Calculated properties

When Ti$_{2}$NbCo$_{6}$Ni$_{3}$ (R3m) is calculated with DFT (PBEsol), the single-crystal elastic constant C33 is 442.3 GPa, the single-crystal elastic constant C44 is 105.4 GPa, the Voigt-Reuss-Hill Poisson ratio ν$_{VRH}$ is 0.288, the polycrystalline longitudinal sound velocity is 6.688 km/s, the polycrystalline shear wave velocity is 3.647 km/s and the θ$_{D}$ from elastic constants is 539.8 K.
When Ti$_{2}$FeRuCo$_{2}$Al$_{2}$ (P$\bar{4}$m2) is calculated with r2SCAN meta-GGA, the single-crystal elastic constant C33 is 406.1 GPa, the single-crystal elastic constant C44 is 140.7 GPa, the Voigt-Reuss-Hill Poisson ratio ν$_{VRH}$ is 0.226, the polycrystalline longitudinal sound velocity is 7.529 km/s, the polycrystalline shear wave velocity is 4.482 km/s and the θ$_{D}$ from elastic constants is 637.1 K.
When Sr$_{4}$Rh$_{2}$Au$_{2}$CN (I4/mmm) is calculated with HSE06 hybrid DFT, the single-crystal elastic constant C33 is 274.4 GPa, the single-crystal elastic constant C44 is 20.66 GPa, the Voigt-Reuss-Hill Poisson ratio ν$_{VRH}$ is 0.281, the polycrystalline longitudinal sound velocity is 3.984 km/s, the polycrystalline shear wave velocity is 2.198 km/s and the θ$_{D}$ from elastic constants is 258.3 K.
We ran r2SCAN meta-GGA on V$_{2}$MoCrN$_{4}$ (P$\bar{6}$m2) and found that its single-crystal elastic constant C33 is 835.7 GPa, its single-crystal elastic constant C44 is 242.1 GPa, its Voigt-Reuss-Hill Poisson ratio ν$_{VRH}$ is 0.221, its polycrystalline longitudinal sound velocity is 9.704 km/s, its polycrystalline shear wave velocity is 5.806 km/s and its θ$_{D}$ from elastic constants is 926.2 K.